Within DFT-r2SCAN, O vacancy in the vicinity of the a-In₂O₃/a-HfO₂ interface (site with 1 Hf and 3 In neighbors in amorphous In₂O₃, 1.3 Å away from interface 1) (remark: one site in one model; shallow levels aren't counted; a nearby site is lower; a lower state of another sort isn't counted; a lower structure may be missing) is found to have a most stable charge state over the full EF range of the a-In₂O₃ bandgap of 2 e.